Simulation summary

According to r2SCAN meta-GGA, a neutral Sb antisite on the Au site in Ni₃AuSb₈ in R-3 (48 atoms/cell) has a density of electronic states g(E) within roughly 0.4 eV on either side of the Fermi level of 0.386 states/eV per atom.
At the mTASK level, Mn₃GeC in Pm-3m shows a density of electronic states g(E) within roughly 0.4 eV on either side of the Fermi level of 0.491 states/eV per atom, a degree of spin polarisation around EF of -25.39 % and a largest local magnetic moment (spin contribution) of 3.293 μ_B.
According to DFT (PBEsol), the (11-20) surface of HCoOCl in P63mc (6.6 Å film) has a net magnetic moment μ of 0.75 μB/atom.
According to r2SCAN meta-GGA, the TaCo(010) surface in Cmcm (4.1 Å thick) has a nearest-neighbor distance averaged over all atoms of 2.385 Å, a distance between the top and bottom atomic planes of the slab of 2.909 Å and a smallest interatomic separation of 2.327 Å.
At the r2SCAN meta-GGA level, Ta substituting for V (6-fold site) in V4C3Si in P63/mmc (12.5% Ta) shows a density of electronic states g(E) within roughly 0.4 eV on either side of the Fermi level of 0.592 states/eV per atom.
According to DSH, a neutral H interstitial in Ca₃InN₃ in P6₃/m (28 atoms/cell) has a theoretical largest Eg near the Fermi energy of 0.784 eV and a theoretical HOMO-LUMO gap of 0.000 eV.
According to r2SCAN+SOC, Hf₂MoPtSi₂ in Pmc2₁ has a density of electronic states g(E) within roughly 0.4 eV on either side of the Fermi level of 0.616 states/eV per atom.
At the HISS level, the Zr₂N₂O(101) surface in I4/mmm (7.5 Å thick) shows a theoretical min. direct gap of 4.395 eV.
At the HSE06 hybrid DFT level, Bi substituting for S (site 3 of 3) in AgCd2GaS4 in Pmn21 (1 in 16) (remark: doubtful: differences from other cells or methods may come from unequal k-meshes, smearings or other settings) shows a largest local magnetic moment (spin contribution) of 0.264 μ_B.
According to BEEF-vdW, the Ir₃B₂(010) surface in Fdd2 (9.0 Å thick) has a vacuum work function of 5.41 eV.
According to MACE-MPA-0 (machine-learned potential), the Sc₅In₂Al(100) surface in I4/mmm (11.1 Å thick) has a surface formation energy of 1.09 J m-2.
According to DFT (PBEsol), CsRb₂ScF₆ in Fm-3m (remark: doubtful: the cell and its end members may not have kept one structure) has an alloy formation enthalpy from the Fm-3m parent compounds Cs₃ScF₆ and Rb₃ScF₆ of 42.26 meV atom⁻¹.
According to r2SCAN meta-GGA, the (100) surface of Rb2MgCl2Br2 in I4/mmm (12.5 Å film) has an IP of 6.00 eV.
At the r2SCAN meta-GGA level, the (100) surface of Li2TlAsS4 in I-42m (6.6 Å film) shows an EA of 3.98 eV.
At the LAK level, the CdPbO₃(10-11) surface in R-3 (9.3 Å thick) (remark: doubtful: it includes the strain energy of another functional's geometry) shows a surface formation energy of 1.24 J m-2.
According to r2SCAN meta-GGA, a Cd-for-Au substitution in BaAgAuS₂ in C2/m (substituted fraction x = 1/6) has a theoretical largest Eg near the Fermi energy of 1.301 eV and a theoretical HOMO-LUMO gap of 0.000 eV.